Calculated properties

| Formula | Symmetry | Method | ΔE (vs. P3m1 phase) [meV per atom] |
|---|---|---|---|
| silicon carbide (SiC) | P-6m2 | PET-OMat-S (machine-learned potential) | 1317 |